{"compound": "Ru(CH3NC(CH2)NCH3)(Me-amd)(CO)2 adsorbed on Ru(10-11)", "system": "Me-amd: N,N'-dimethylacetamidinate", "method": "rev-vdW-DF2", "shortest bond from adsorbate Ru to surface Ru [Å]": 2.78, "shortest bond from adsorbate C to surface Ru [Å]": 2.00, "shortest bond from adsorbate N to surface Ru [Å]": 2.08, "longest C-C bond length within the adsorbate [Å]": 1.51, "longest C-N bond length within the adsorbate [Å]": 1.48, "longest Ru-N bond length within the adsorbate [Å]": 2.11}